Simulation summary

We ran HISS on Ir2CuAl4 intermetallic (R-3m) and found that its electronic density of states near the Fermi level (within about 0.2 eV) is 0.150 states/eV per atom. When W3S2Se4 (P3m1) (on the lattice of Pt3S2Se4) is calculated with r2SCAN+rVV10, the electronic density of states near the Fermi level (within about 0.2 eV) is 0.536 states/eV per atom. We ran HSE12s on HfTaWMo intermetallic (Pm) and found that its electronic density of states near the Fermi level (within about 0.2 eV) is 0.795 states/eV per atom and its mean Fermi speed is 4.655 10⁵ m/s. When L12 Pt3Sn (Pm-3m) (-2% biaxial strain in the (001) plane) is calculated with WC, the electronic density of states near the Fermi level (within about 0.2 eV) is 0.288 states/eV per atom and the mean Fermi speed is 3.268 10⁵ m/s. When HfNbSiN (R3m) is calculated with DFT-LDA, the electronic density of states near the Fermi level (within about 0.2 eV) is 0.418 states/eV per atom and the mean Fermi speed is 4.477 10⁵ m/s. When Ti2Pd2Cu2InAl (P-4m2) is calculated with DFT-LDA, the electronic density of states near the Fermi level (within about 0.2 eV) is 0.519 states/eV per atom. When Hf2Zr3N4 (P-3m1) is calculated with vdW-DF-cx, the electronic density of states near the Fermi level (within about 0.2 eV) is 0.503 states/eV per atom. When MgRh3B (Pm-3m) is calculated with LAK, the electronic density of states near the Fermi level (within about 0.2 eV) is 0.701 states/eV per atom.